First-principles data

When vanadium (V, which isn't a vacancy) on Pb's site in tetragonal PbTiO3 [P4mm] is calculated with r2SCAN (remark: this charge state isn't settled), the Bader charge of the V atom in charge state -1 is 1.37 e.